Within r2SCAN+U, orthorhombic Ba2FeWO6 in Immm is found to have an effective mass of electrons along the crystallographic b axis of 0.82 m_e, an a-axis electron effective mass of 1.2 m_e and an electron effective mass along c of 6.3 m_e.